Computed values

(101)-oriented α-cristobalite SiO2 with a single-silanol surface concentration of 4.9 × 10¹⁴ cm⁻², F atom (in F4H3N2W; bonded to W) of the adsorbed product of the step O-WF5* + N2H4 → O-WF4(NHNH2)* + HF (earlier: WF6 binds at O-H and loses F as HF), coverage 0.61 × 10¹⁴ cm⁻² by HSE06 ΔSCF on r2SCAN+rVV10 geometries (remark: not checked against measurements; the product may have lower forms; less sure, as electrons probably drifted into a level that the hole pulls down) → F 1s core-level shift (CLS) from the line of F bound to W in gas-phase WF6 -2.23 eV
corundum (Al2O3), Ca(Al)-C(Al) associate, charge -1, spin 1/2, about C1 symmetry, nucleus: Ca with 6 O at 2.06 to 2.37 Å, part of the defect, 3.18 Å from the atom with the most spin by r2SCAN on HSE06 geometries → CQ(⁴³Ca) -4.31 MHz, site spin magnetisation (Voronoi-cell integration) 0.003 electrons
β-Si3N4(0001) with 6.0 OH and 6.0 NH per nm², C atom (in C12H33N4Zr; bonded to 2 H, N and C; C-N 1.45 Å, C-C 1.52 Å; one of 3 alike) of reacted Zr(NEtMe)4 (turned into C12H33N4Zr (with H from the slab, on O)), coverage 0.67 per nm² by PBEsol ΔSCF on r2SCAN+rVV10 geometries (remark: not checked against measurements; the surface is metastable, as it has a lower form; other products may be lower) → C 1s binding energy shift relative to the C bonded to 2 H, N and C in Zr(NEtMe)4 vapor -0.19 eV
the transition state of the gas-phase reaction Ru(C2H5)Cp(CO)2 + Si(CH3)(OSiH3)3 → Ru(C2H5)(CH3)(CO)2 + Si(OSiH3)3(cyclo[CHCHCHCHCH]), singlet path; second reactant: a molecular model of a methyl; surface modeled: a low-k organosilicate by ωB97X-D3(BJ) (remark: another of the model's groups binds in the highest saddle, which may lie too low) → imaginary frequency magnitude 369 1/cm, Ru···O separation in the additional bonding contact between the reactants 2.23 angstrom, Mayer bond order (MBO) of the additional Ru–O bond linking the reactants 0.19, sum of Hirshfeld atomic charges Σq over the fragment from reactant 1 0.26 e